Calculated properties

Compound  Theory  Remark  Result
Si–Nb–Zr–Ti–O glass (18.4 at.% Si, 9.5 at.% Nb, 2.2 at.% Zr, 1.6 at.% Ti and 68.3 at.% O)  r2SCAN+rVV10  a learned potential made the glass  average Z*(Nb) 5.08 e; average Z*(O) -1.96 e; average Z*(Si) 3.62 e; average Z*(Ti) 4.59 e; average Z*(Zr) 4.79 e
Al–Hf–Sr–O glass (30.1 at.% Al, 6.7 at.% Hf, 2.3 at.% Sr and 60.9 at.% O)  r2SCAN+rVV10  a learned potential made the glass  average Z*(Al) 2.82 e; average Z*(Hf) 4.50 e; average Z*(O) -1.99 e; average Z*(Sr) 2.51 e
Si–Al–P–O glass (17.8 at.% Si, 13.3 at.% Al, 3.8 at.% P and 65.1 at.% O)  r2SCAN+rVV10  a learned potential made the glass  average Z*(Al) 2.75 e; average Z*(O) -1.65 e; average Z*(P) 3.55 e; average Z*(Si) 3.19 e
Hf–Ge–O glass (31 at.% Hf, 2.3 at.% Ge and 66.7 at.% O)  r2SCAN+rVV10  a learned potential made the glass  average Z*(Ge) 3.79 e; average Z*(Hf) 4.98 e; average Z*(O) -2.45 e
Hf–Ti–Mg–O glass (20.4 at.% Hf, 8.2 at.% Ti, 7.1 at.% Mg and 64.3 at.% O)  r2SCAN+rVV10  a learned potential made the glass  average Z*(Hf) 5.01 e; average Z*(Mg) 2.22 e; average Z*(O) -2.42 e; average Z*(Ti) 4.59 e
Zr–Hf–O glass (21 at.% Zr, 12.3 at.% Hf and 66.7 at.% O)  r2SCAN+rVV10  a learned potential made the glass  average Z*(Hf) 5.05 e; average Z*(O) -2.56 e; average Z*(Zr) 5.16 e
Sn–Ga–O glass (24.3 at.% Sn, 10.9 at.% Ga and 64.9 at.% O)  r2SCAN+rVV10  a learned potential made the glass  average Z*(Ga) 3.09 e; average Z*(O) -2.05 e; average Z*(Sn) 4.10 e
Hf–Sc–O–N glass (30.3 at.% Hf, 6.7 at.% Sc, 47.9 at.% O and 15.1 at.% N)  r2SCAN+rVV10  a learned potential made the glass  average Z*(Hf) 4.91 e; average Z*(N) -3.23 e; average Z*(O) -2.62 e; average Z*(Sc) 3.81 e
Hf–La–O glass (27.3 at.% Hf, 7.3 at.% La and 65.5 at.% O)  r2SCAN+rVV10  a learned potential made the glass  average Z*(Hf) 4.88 e; average Z*(La) 4.28 e; average Z*(O) -2.51 e
Ga–Sn–O glass (28.1 at.% Ga, 9.9 at.% Sn and 62 at.% O)  r2SCAN+rVV10  a learned potential made the glass  average Z*(Ga) 3.02 e; average Z*(O) -2.02 e; average Z*(Sn) 4.04 e
Zn–In–Ga–O glass (29.9 at.% Zn, 13.8 at.% In, 2.3 at.% Ga and 54 at.% O)  r2SCAN+rVV10  a learned potential made the glass  average Z*(Ga) 2.86 e; average Z*(In) 3.17 e; average Z*(O) -2.10 e; average Z*(Zn) 2.11 e
Si–Ti–La–Sr–O glass (17.7 at.% Si, 8.8 at.% Ti, 5.7 at.% La, 3.2 at.% Sr and 64.7 at.% O)  r2SCAN+rVV10  a learned potential made the glass  average Z*(La) 4.07 e; average Z*(O) -1.97 e; average Z*(Si) 3.42 e; average Z*(Sr) 2.60 e; average Z*(Ti) 4.11 e
Ti–Si–Hf–O glass (22.3 at.% Ti, 7 at.% Si, 4 at.% Hf and 66.7 at.% O)  r2SCAN+rVV10  a learned potential made the glass  average Z*(Hf) 5.30 e; average Z*(O) -2.38 e; average Z*(Si) 3.97 e; average Z*(Ti) 4.90 e
Zr–Y–O glass (27.9 at.% Zr, 6.5 at.% Y and 65.6 at.% O)  r2SCAN+rVV10  a learned potential made the glass  average Z*(O) -2.56 e; average Z*(Y) 3.96 e; average Z*(Zr) 5.10 e
Ti–Ta–O glass (18.7 at.% Ti, 12.5 at.% Ta and 68.8 at.% O)  r2SCAN+rVV10  a learned potential made the glass  average Z*(O) -2.59 e; average Z*(Ta) 6.51 e; average Z*(Ti) 5.13 e
Ti–Y–Zr–O glass (13.8 at.% Ti, 12.4 at.% Y, 9.2 at.% Zr and 64.6 at.% O)  r2SCAN+rVV10  a learned potential made the glass  average Z*(O) -2.52 e; average Z*(Ti) 4.75 e; average Z*(Y) 3.99 e; average Z*(Zr) 5.21 e